First-principles data

crystal & symmetry & system & method & remark & result & experiment \\
\hline
tetragonal γ-AlLiO$_2$(001) surface & - & film 6.3 angstroms in thickness & SevenNet-l3i5+D3(BJ) (machine-learned potential) & - & surface energy 1.9 J/m2 & - \\
cobalt platinum nickel silicide CoPt$_2$NiSi$_2$ & R3m & - & DFT (PBE) & - & V/N 14 Å3/atom & - \\
zinc-blende SiGe & F-43m & - & DFT (LDA) & - & calculated direct band gap 2.132 eV & - \\
WGeSi & C2/m & - & WC & doubtful: it includes the strain energy of another functional's geometry & formation energy from the elements -0.2 eV per atom & - \\
InAl$_5$Se$_4$S$_2$ & - & atomically thin sheet & HSE06@PBE & - & calculated E$_{gap}$ 2.7 eV & - \\
WMoN & I41md & (110) surface, 4.5 Å film & DFT (PBEsol) & - & workfunction 4.3 eV & - \\
Hf4ZrSc3Si4Ge4 & Cm & - & DFT (PBEsol) & - & average distance from Zr to its 7 nearest neighbors 2.789 Å; average distance from Sc to its 7 nearest neighbors 2.786 Å & - \\
nickel germanide NiGe & - & (100) thin film, slab thickness of about 8 Å & DFT (LDA) & - & workfunction 4.9 eV & - \\
Cd$_5$Se$_2$Te$_3$(010) surface & Cm & film 9.1 angstroms in thickness & hybrid DFT (HSE06) & - & calculated direct band gap 2.127 eV & - \\
magnesium mercury zinc telluride MgHg$_2$ZnTe$_4$ & I-4 & - & DFT (PBE) & - & V/N 34 Å3/atom & - \\
A15 V$_3$Ge & - & As at the Ge position, dopant: As, 12.5% & DFT (PBEsol) & doubtful & density of states N(E) averaged over approximately E$_F$ ± 0.4 eV 1.083 states/eV per atom & - \\
ZrC & - & (001) film, about 9 Å thick, with Ta for the outermost Zr & DFT (PBEsol) & - & calculated E$_{gap}$ 0.0 eV & - \\
Cu & - & (001) thin film, approximately 11 Å thick, with Ni on the outermost Cu sites & DFT (LDA) & doubtful & density of states N(E) averaged over approximately E$_F$ ± 0.2 eV 1.137 states/eV per atom & - \\
tungsten titanium carbide WTi$_3$C$_4$ & C2/m & - & rev-vdW-DF2 & - & V/N 10 Å3/atom & - \\
ScGe$_2$SbS$_5$ & P3m1 & atomically thin sheet, 1L nanosheet & rev-vdW-DF2 & doubtful & valence band maximum below the vacuum level 6.6 eV & - \\
EuZn2PAs & P3m1 & (11-20) surface, 4.1 Å film & DFT (r2SCAN) & - & calculated E$_{gap}$ 0.4 eV & - \\
D022-Ga$_3$Ti(100) surface & - & film 9.5 angstroms in thickness & DFT (PBE) & - & density of states N(E) averaged over approximately E$_F$ ± 0.2 eV 0.733 states/eV per atom & - \\
AlGa$_2$PAs$_2$(100) surface & I-4m2 & film 7.9 angstroms in thickness & DFT (PBE) & - & electron affinity 4.1 eV & - \\
gallium antimonide GaSb & I-4m2 & (100) slab, film 13.9 angstroms in thickness & PET-MAD-S 1.6 (machine-learned potential) & - & surface energy 0.4 J/m2 & - \\
PtSnS$_2$Se$_2$ & Pm & atomically thin sheet, thickness of 2 layers & HSE06@PBE & doubtful & valence band maximum below the vacuum level 5.7 eV & - \\
Pb$_3$SeTe$_2$ & P-3m1 & neutral Pb-on-Te antisite defect, 24-atom cell, chemical potentials of the pure elements & SevenNet-l3i5 (machine-learned potential) & - & defect formation energy 1.7 eV & - \\
palladium nickel germanide PdNiGe$_2$ & Pmn2$_1$ & (100) slab, film 7.1 angstroms in thickness & DFT (PBE) & - & average nearest-neighbor distance 2.394 Å; z$_{max}$ − z$_{min}$ of the slab's atomic positions 5.307 Å; min. internuclear distance 2.315 Å & - \\
WNbCSi & Pmm2 & - & LAK & - & density of states N(E) averaged over approximately E$_F$ ± 0.4 eV 0.407 states/eV per atom & - \\
intermetallic WCu(110) surface & P4/mmm & film 7.5 angstroms in thickness & DFT (PBE) & - & surface energy 2.3 J/m2 & - \\
intermetallic HfZr$_3$Mn$_8$ & P3m1 & - & DFT (PBE) & doubtful: it includes the strain energy of another functional's geometry & formation energy from the elements -0.2 eV per atom & - \\
MoSSe & Cm & atomically thin sheet, 1L nanosheet & PET-OMat-S+D3(BJ) (machine-learned potential) & - & cleaving energy 0.5 J/m2 & - \\
Zn$_3$BeS$_3$Se(11-20) surface & R3m & film 5.6 angstroms in thickness & PET-MAD-S 1.6 (machine-learned potential) & - & surface energy 0.5 J/m2 & - \\
iron boride Fe$_2$B & I4/mcm & (101) slab, film 4.8 angstroms in thickness & DFT (PBEsol) & - & workfunction 4.4 eV & Fe2B (I4/mcm): work function = 3.3 eV \\
Ge$_4$O$_2$SeTe & Pm & - & rVV10 & - & highest Γ-point phonon frequency of the simulation cell 517.4 1/cm & - \\
B4 ZnO(10-10) surface & - & film 11.4 angstroms in thickness & PW91 & - & calculated E$_{gap}$ 0.9 eV & bulk ZnO (P63mc): band gap = 3.3 eV (298 K) \\
scandium indium aluminum nitride ScIn$_3$Al$_2$N$_6$ & P3m1 & neutral N monovacancy (next to 3 Al and 1 In), 36-atom cell, chemical potentials of the pure elements & MACE-MPA-0 (machine-learned potential) & - & defect formation energy 3.1 eV & - \\
rock-salt NaCl(110) surface & - & film 6.0 angstroms in thickness & HSE06@PBE & - & calculated E$_{gap}$ 5.3 eV & bulk NaCl (NaCl structure, Fm-3m): band gap = 8.5 eV (approximate value) \\